We ran transition-state theory on PBE0-D3(BJ) on the gas-phase reaction Cr(acac)3 + NH3 → Cr(NH2)(acac)2 + Hacac (acac: acetylacetonato) (remark: not checked against measurements; the saddle lies below the separated products; the barrier from the reactants' complex may be much higher) and found that its log10(k′/s⁻¹), with k′ the pseudo-first-order rate constant at 100 Pa co-reactant and 200 °C is -11.1, its log10(k′/s⁻¹), with k′ the pseudo-first-order rate constant at 100 Pa co-reactant and 300 °C is -8.6 and its log10(k′/s⁻¹), with k′ the pseudo-first-order rate constant at 100 Pa co-reactant and 400 °C is -6.8.

When the gas-phase reaction MoF5 + NH3 → MoF4(NH2) + HF is calculated with transition-state theory on ωB97M-V//PBE0-D3(BJ) (remark: not checked against measurements; the reactants first form a complex; the barrier from the reactants' complex may be much higher), the log10(k′/s⁻¹), with k′ the pseudo-first-order rate constant at 100 Pa co-reactant and 200 °C is 1.9, the log10(k′/s⁻¹), with k′ the pseudo-first-order rate constant at 100 Pa co-reactant and 300 °C is 1.9 and the log10(k′/s⁻¹), with k′ the pseudo-first-order rate constant at 100 Pa co-reactant and 400 °C is 2.0.

When the gas-phase reaction BiEt3 + NH3 → BiEt2(NH2) + C2H6 is calculated with transition-state theory on r2SCAN-D4//PBE0-D3(BJ) (remark: not checked against measurements; the barrier from the reactants' complex may be much higher), the log10(k′/s⁻¹), with k′ the pseudo-first-order rate constant at 100 Pa co-reactant and 200 °C is -15.7, the log10(k′/s⁻¹), with k′ the pseudo-first-order rate constant at 100 Pa co-reactant and 300 °C is -12.4 and the log10(k′/s⁻¹), with k′ the pseudo-first-order rate constant at 100 Pa co-reactant and 400 °C is -10.1.

We ran transition-state theory on PBE0-D3(BJ) on the gas-phase reaction Mo(EtCp)(CO)2(NO) + NH3 → Mo(NH2)(CO)2(NO) + EtCpH (remark: not checked against measurements; the saddle lies below the separated products; the barrier from the reactants' complex may be much higher) and found that its log10(k′/s⁻¹), with k′ the pseudo-first-order rate constant at 100 Pa co-reactant and 200 °C is -15.2, its log10(k′/s⁻¹), with k′ the pseudo-first-order rate constant at 100 Pa co-reactant and 300 °C is -12.1 and its log10(k′/s⁻¹), with k′ the pseudo-first-order rate constant at 100 Pa co-reactant and 400 °C is -10.0.

When the gas-phase reaction Se(OEt)2 + H2O → Se(OH)(OEt) + EtOH is calculated with transition-state theory on r2SCAN-D4//PBE0-D3(BJ) (remark: not checked against measurements; the barrier from the reactants' complex may be much higher), the log10(k′/s⁻¹), with k′ the pseudo-first-order rate constant at 100 Pa co-reactant and 200 °C is -9.1, the log10(k′/s⁻¹), with k′ the pseudo-first-order rate constant at 100 Pa co-reactant and 300 °C is -7.1 and the log10(k′/s⁻¹), with k′ the pseudo-first-order rate constant at 100 Pa co-reactant and 400 °C is -5.7.

When the gas-phase reaction MoCl5 + NH3 → MoCl4(NH2) + HCl is calculated with transition-state theory on ωB97M(2)//PBE0-D3(BJ) (remark: not checked against measurements; the barrier from the reactants' complex may be much higher), the log10(k′/s⁻¹), with k′ the pseudo-first-order rate constant at 100 Pa co-reactant and 200 °C is -0.2, the log10(k′/s⁻¹), with k′ the pseudo-first-order rate constant at 100 Pa co-reactant and 300 °C is 0.2 and the log10(k′/s⁻¹), with k′ the pseudo-first-order rate constant at 100 Pa co-reactant and 400 °C is 0.6.

When the gas-phase reaction Rh(hfac)(cod) + H2 → RhH(cod) + Hhfac (cod: 1,5-cyclooctadiene, hfac: hexafluoroacetylacetonato) is calculated with transition-state theory on ωB97M(2)//PBE0-D3(BJ) (remark: not checked against measurements; the saddle lies below the separated products; oxidative addition wasn't searched), the log10(k′/s⁻¹), with k′ the pseudo-first-order rate constant at 100 Pa co-reactant and 200 °C is -12.7, the log10(k′/s⁻¹), with k′ the pseudo-first-order rate constant at 100 Pa co-reactant and 300 °C is -8.5 and the log10(k′/s⁻¹), with k′ the pseudo-first-order rate constant at 100 Pa co-reactant and 400 °C is -5.6.

When the gas-phase reaction Ta(NEt2)5 + H2S → Ta(NEt2)4(SH) + HNEt2 is calculated with transition-state theory on PBE0-D3(BJ) (remark: not checked against measurements; the barrier from the reactants' complex may be much higher), the log10(k′/s⁻¹), with k′ the pseudo-first-order rate constant at 100 Pa co-reactant and 200 °C is -2.0, the log10(k′/s⁻¹), with k′ the pseudo-first-order rate constant at 100 Pa co-reactant and 300 °C is -1.4 and the log10(k′/s⁻¹), with k′ the pseudo-first-order rate constant at 100 Pa co-reactant and 400 °C is -1.0.

When the gas-phase reaction B(NEt2)3 + H2S → B(NEt2)2(SH) + HNEt2 is calculated with transition-state theory on r2SCAN-D4//PBE0-D3(BJ) (remark: not checked against measurements; the barrier from the reactants' complex may be much higher), the log10(k′/s⁻¹), with k′ the pseudo-first-order rate constant at 100 Pa co-reactant and 200 °C is -5.7, the log10(k′/s⁻¹), with k′ the pseudo-first-order rate constant at 100 Pa co-reactant and 300 °C is -4.3 and the log10(k′/s⁻¹), with k′ the pseudo-first-order rate constant at 100 Pa co-reactant and 400 °C is -3.2.

When the gas-phase reaction Rh(acac)(cod) + H2 → RhH(cod) + Hacac (acac: acetylacetonato, cod: 1,5-cyclooctadiene) is calculated with transition-state theory on ωB97M(2)//PBE0-D3(BJ) (remark: not checked against measurements; the saddle lies below the separated products; oxidative addition wasn't searched), the log10(k′/s⁻¹), with k′ the pseudo-first-order rate constant at 100 Pa co-reactant and 200 °C is -9.9, the log10(k′/s⁻¹), with k′ the pseudo-first-order rate constant at 100 Pa co-reactant and 300 °C is -6.5 and the log10(k′/s⁻¹), with k′ the pseudo-first-order rate constant at 100 Pa co-reactant and 400 °C is -4.9.

We ran transition-state theory on ωB97M(2)//ωB97M-V on the gas-phase reaction TiCp2Me2 + H2 → TiCp2HMe + CH4 (remark: not checked against measurements) and found that its log10(k′/s⁻¹), with k′ the pseudo-first-order rate constant at 100 Pa co-reactant and 200 °C is -6.4, its log10(k′/s⁻¹), with k′ the pseudo-first-order rate constant at 100 Pa co-reactant and 300 °C is -4.7 and its log10(k′/s⁻¹), with k′ the pseudo-first-order rate constant at 100 Pa co-reactant and 400 °C is -3.6.

When the gas-phase reaction Co(EtCp)2 + HF → Co(EtCp)F + EtCpH is calculated with transition-state theory on ωB97M(2)//PBE0-D3(BJ) (remark: not checked against measurements; the saddle lies below the separated products; far from the other functionals; a ground state's spin is unsure; the products need a change of spin; the barrier from the reactants' complex may be much higher), the log10(k′/s⁻¹), with k′ the pseudo-first-order rate constant at 100 Pa co-reactant and 200 °C is -12.4, the log10(k′/s⁻¹), with k′ the pseudo-first-order rate constant at 100 Pa co-reactant and 300 °C is -9.8 and the log10(k′/s⁻¹), with k′ the pseudo-first-order rate constant at 100 Pa co-reactant and 400 °C is -7.9.

We ran transition-state theory on r2SCAN-D4//PBE0-D3(BJ) on the gas-phase reaction Si(OtBu)4 + H2O → Si(OH)(OtBu)3 + tBuOH (remark: not checked against measurements; the barrier from the reactants' complex may be much higher) and found that its log10(k′/s⁻¹), with k′ the pseudo-first-order rate constant at 100 Pa co-reactant and 200 °C is -11.3, its log10(k′/s⁻¹), with k′ the pseudo-first-order rate constant at 100 Pa co-reactant and 300 °C is -8.9 and its log10(k′/s⁻¹), with k′ the pseudo-first-order rate constant at 100 Pa co-reactant and 400 °C is -7.2.

We ran transition-state theory on r2SCAN-D4//PBE0-D3(BJ) on the gas-phase reaction B(OtBu)3 + H2O → B(OH)(OtBu)2 + tBuOH (remark: not checked against measurements; the barrier from the reactants' complex may be much higher) and found that its log10(k′/s⁻¹), with k′ the pseudo-first-order rate constant at 100 Pa co-reactant and 200 °C is -7.5, its log10(k′/s⁻¹), with k′ the pseudo-first-order rate constant at 100 Pa co-reactant and 300 °C is -5.8 and its log10(k′/s⁻¹), with k′ the pseudo-first-order rate constant at 100 Pa co-reactant and 400 °C is -4.6.

We ran transition-state theory on CCSD(T)//ωB97M-V on the gas-phase reaction WCl6 + SiH4 → WHCl5 + SiH3Cl (remark: not checked against measurements) and found that its log10(k′/s⁻¹), with k′ the pseudo-first-order rate constant at 100 Pa co-reactant and 200 °C is -6.1, its log10(k′/s⁻¹), with k′ the pseudo-first-order rate constant at 100 Pa co-reactant and 300 °C is -4.3 and its log10(k′/s⁻¹), with k′ the pseudo-first-order rate constant at 100 Pa co-reactant and 400 °C is -3.0.

We ran transition-state theory on ωB97M(2)//PBE0-D3(BJ) on the gas-phase reaction CuCp + H2O → Cu(OH) + CpH (remark: not checked against measurements; the saddle lies below the separated products; the barrier from the reactants' complex may be much higher) and found that its log10(k′/s⁻¹), with k′ the pseudo-first-order rate constant at 100 Pa co-reactant and 200 °C is -0.8, its log10(k′/s⁻¹), with k′ the pseudo-first-order rate constant at 100 Pa co-reactant and 300 °C is 0.7 and its log10(k′/s⁻¹), with k′ the pseudo-first-order rate constant at 100 Pa co-reactant and 400 °C is 1.7.

When the gas-phase reaction Cu(iPr-amd)2 + H2O → Cu(OH)(iPr-amd) + HiPr-amd (iPr-amd: N,N'-diisopropylacetamidinato) is calculated with transition-state theory on PBE0-D3(BJ)//ωB97M-V (remark: not checked against measurements; the saddle lies below the separated products; the reactants first form a complex; the barrier from the reactants' complex may be much higher), the log10(k′/s⁻¹), with k′ the pseudo-first-order rate constant at 100 Pa co-reactant and 200 °C is 5.2, the log10(k′/s⁻¹), with k′ the pseudo-first-order rate constant at 100 Pa co-reactant and 300 °C is 4.6 and the log10(k′/s⁻¹), with k′ the pseudo-first-order rate constant at 100 Pa co-reactant and 400 °C is 4.2.

When the gas-phase reaction TiCp2Me2 + H2O → TiCpMe2(OH) + CpH is calculated with transition-state theory on PBE0-D3(BJ) (remark: not checked against measurements; the barrier from the reactants' complex may be much higher), the log10(k′/s⁻¹), with k′ the pseudo-first-order rate constant at 100 Pa co-reactant and 200 °C is -6.8, the log10(k′/s⁻¹), with k′ the pseudo-first-order rate constant at 100 Pa co-reactant and 300 °C is -5.1 and the log10(k′/s⁻¹), with k′ the pseudo-first-order rate constant at 100 Pa co-reactant and 400 °C is -3.8.

We ran transition-state theory on r2SCAN-D4//PBE0-D3(BJ) on the gas-phase reaction GaMe3 + NH3 → GaMe2(NH2) + CH4 (remark: not checked against measurements; the barrier from the reactants' complex may be much higher) and found that its log10(k′/s⁻¹), with k′ the pseudo-first-order rate constant at 100 Pa co-reactant and 200 °C is -3.6, its log10(k′/s⁻¹), with k′ the pseudo-first-order rate constant at 100 Pa co-reactant and 300 °C is -2.5 and its log10(k′/s⁻¹), with k′ the pseudo-first-order rate constant at 100 Pa co-reactant and 400 °C is -1.6.

We ran transition-state theory on PBE0-D3(BJ) on the gas-phase reaction ZnCl2 + H2S → ZnCl(SH) + HCl (remark: not checked against measurements; the saddle lies below the separated products; the barrier from the reactants' complex may be much higher) and found that its log10(k′/s⁻¹), with k′ the pseudo-first-order rate constant at 100 Pa co-reactant and 200 °C is 1.8, its log10(k′/s⁻¹), with k′ the pseudo-first-order rate constant at 100 Pa co-reactant and 300 °C is 2.1 and its log10(k′/s⁻¹), with k′ the pseudo-first-order rate constant at 100 Pa co-reactant and 400 °C is 2.4.

When the gas-phase reaction W(OtBu)6 + H2O → W(OH)(OtBu)5 + tBuOH is calculated with transition-state theory on r2SCAN-D4//PBE0-D3(BJ) (remark: not checked against measurements; the barrier from the reactants' complex may be much higher), the log10(k′/s⁻¹), with k′ the pseudo-first-order rate constant at 100 Pa co-reactant and 200 °C is -16.0, the log10(k′/s⁻¹), with k′ the pseudo-first-order rate constant at 100 Pa co-reactant and 300 °C is -13.1 and the log10(k′/s⁻¹), with k′ the pseudo-first-order rate constant at 100 Pa co-reactant and 400 °C is -11.0.

When the gas-phase reaction Te(iPr)2 + H2O → Te(iPr)(OH) + C3H8 is calculated with transition-state theory on r2SCAN-D4//PBE0-D3(BJ) (remark: not checked against measurements; the barrier from the reactants' complex may be much higher), the log10(k′/s⁻¹), with k′ the pseudo-first-order rate constant at 100 Pa co-reactant and 200 °C is -21.4, the log10(k′/s⁻¹), with k′ the pseudo-first-order rate constant at 100 Pa co-reactant and 300 °C is -17.1 and the log10(k′/s⁻¹), with k′ the pseudo-first-order rate constant at 100 Pa co-reactant and 400 °C is -14.2.

We ran transition-state theory on ωB97M(2)//PBE0-D3(BJ) on the gas-phase reaction W(NtBu)2(NMe2)2 + NH3 → W(NtBu)2(NH2)(NMe2) + HNMe2 (remark: not checked against measurements; the barrier from the reactants' complex may be much higher) and found that its log10(k′/s⁻¹), with k′ the pseudo-first-order rate constant at 100 Pa co-reactant and 200 °C is -4.1, its log10(k′/s⁻¹), with k′ the pseudo-first-order rate constant at 100 Pa co-reactant and 300 °C is -3.1 and its log10(k′/s⁻¹), with k′ the pseudo-first-order rate constant at 100 Pa co-reactant and 400 °C is -2.4.

When the gas-phase reaction SiMe(OMe)3 + NH3 → SiMe(NH2)(OMe)2 + MeOH is calculated with transition-state theory on r2SCAN-D4//PBE0-D3(BJ) (remark: not checked against measurements; the barrier from the reactants' complex may be much higher), the log10(k′/s⁻¹), with k′ the pseudo-first-order rate constant at 100 Pa co-reactant and 200 °C is -11.2, the log10(k′/s⁻¹), with k′ the pseudo-first-order rate constant at 100 Pa co-reactant and 300 °C is -8.9 and the log10(k′/s⁻¹), with k′ the pseudo-first-order rate constant at 100 Pa co-reactant and 400 °C is -7.2.